Computed values

According to DFT (r2SCAN), monoclinic In₂AlSb₃ in Pm has a ρ_calc of 5.186 g/cm^3, a ⟨d_NN⟩ of 2.744 Å, a length of lattice vector a of 7.870 Å, a b-axis length of 4.547 Å, a unit-cell edge length c of 11.13 Å and a β (conventional cell) of 90.02 °.
According to DFT-PBEsol, hexagonal Ca₃Hg₃As₂P in P6̄2m has a ρ_calc of 7.250 g/cm^3, a ⟨d_NN⟩ of 2.890 Å, a length of lattice vector a of 7.543 Å, a unit-cell edge length c of 4.196 Å, an average distance between As and its 9 nearest neighbours of 3.041 Å and an average distance between P and its 9 nearest neighbours of 2.881 Å.
According to DFT-PBEsol, orthorhombic Ti₃CoPt₂GeSi₂ in Amm2 has a ρ_calc of 9.367 g/cm^3, a ⟨d_NN⟩ of 2.414 Å, a length of lattice vector a of 3.779 Å, a b-axis length of 11.01 Å, a unit-cell edge length c of 6.151 Å and an average distance between Co and its 12 nearest neighbours of 2.686 Å.
At the DFT-PBE level, cubic Cd₄Te₃Se in P4̄3m shows a ρ_calc of 5.472 g/cm^3, a ⟨d_NN⟩ of 2.774 Å, a length of lattice vector a of 6.515 Å, an average distance between Te and its 4 nearest neighbours of 2.855 Å and an average distance between Se and its 4 nearest neighbours of 2.725 Å.
According to DFT-PBEsol, triclinic Na₃LiB₄O₈ in P1 has a ρ_calc of 2.095 g/cm^3, a ⟨d_NN⟩ of 1.559 Å, a length of lattice vector a of 4.457 Å, a b-axis length of 6.013 Å, a unit-cell edge length c of 7.698 Å and an average distance between Li and its 4 nearest neighbours of 2.090 Å.
According to DFT (r2SCAN), Zr4Se5S3 in P1 has a ρ_calc of 5.266 g/cm^3, a ⟨d_NN⟩ of 2.633 Å, a length of lattice vector a of 6.325 Å, a b-axis length of 6.533 Å, a unit-cell edge length c of 6.614 Å and an average distance between S and its 3 nearest neighbours of 2.670 Å.
According to DFT-PBEsol, orthorhombic In₃GaP₄ in Amm2 has a ρ_calc of 4.651 g/cm^3, a ⟨d_NN⟩ of 2.452 Å, a length of lattice vector a of 4.078 Å, a b-axis length of 8.165 Å, a unit-cell edge length c of 11.54 Å and an average distance between P and its 4 nearest neighbours of 2.500 Å.
According to DFT-PBEsol, rhombohedral TiRu in R3̄m has a ρ_calc of 8.764 g/cm^3, a ⟨d_NN⟩ of 2.636 Å and an average distance between Ti and its 8 nearest neighbours of 2.637 Å.
At the DFT-PBE level, Sb2STe2 in P21/m shows a ρ_calc of 5.336 g/cm^3, a ⟨d_NN⟩ of 2.773 Å, a length of lattice vector a of 7.310 Å, a b-axis length of 4.211 Å, a unit-cell edge length c of 10.99 Å and a β (conventional cell) of 102.4 °.
According to DFT-PBEsol, orthorhombic Na₄AgAu₃Te₂Se₂ in Fmm2 has a ρ_calc of 7.303 g/cm^3, a ⟨d_NN⟩ of 2.881 Å, a length of lattice vector a of 8.674 Å, a b-axis length of 8.681 Å, a unit-cell edge length c of 14.54 Å and an average distance between Ag and its 12 nearest neighbours of 3.042 Å.
According to DFT-PBE, GaBP2 in P-4m2 has a ρ_calc of 3.711 g/cm^3, a ⟨d_NN⟩ of 2.123 Å, an average distance between Ga and its 4 nearest neighbours of 2.315 Å and an average distance between B and its 4 nearest neighbours of 2.060 Å.
According to DFT-PBE, Y3Sb2As in Immm has a ρ_calc of 5.760 g/cm^3, a ⟨d_NN⟩ of 2.994 Å, a length of lattice vector a of 4.273 Å, a b-axis length of 6.098 Å, a unit-cell edge length c of 12.95 Å and an average distance between Sb and its 6 nearest neighbours of 3.078 Å.
According to DFT (r2SCAN), cubic Y₄Pt₄SnGe₃ in P4̄3m has a ρ_calc of 9.030 g/cm^3, a ⟨d_NN⟩ of 2.791 Å, a length of lattice vector a of 6.470 Å, an average distance between Sn and its 4 nearest neighbours of 2.832 Å and an average distance between Ge and its 4 nearest neighbours of 2.792 Å.
At the DFT (r2SCAN) level, Al6PSb2As3 in Pm shows a ρ_calc of 3.729 g/cm^3, a ⟨d_NN⟩ of 2.474 Å, a length of lattice vector a of 7.116 Å, a b-axis length of 4.109 Å, a unit-cell edge length c of 10.07 Å and a β (conventional cell) of 90.04 °.
According to DFT (LDA), triclinic SrCa₃Zn₂W₂O₁₂ in P1 has a ρ_calc of 6.498 g/cm^3, a ⟨d_NN⟩ of 2.011 Å, a length of lattice vector a of 5.392 Å, a b-axis length of 5.553 Å, a unit-cell edge length c of 7.668 Å and an average distance between Sr and its 8 nearest neighbours of 2.558 Å.
At the DFT-PBEsol level, orthorhombic Cs₃Rb₃Cl₃I₂Br in Cmm2 shows a ρ_calc of 4.177 g/cm^3, a ⟨d_NN⟩ of 3.517 Å, a length of lattice vector a of 5.881 Å, a b-axis length of 17.66 Å, a unit-cell edge length c of 8.382 Å and an average distance between Br and its 14 nearest neighbours of 3.887 Å.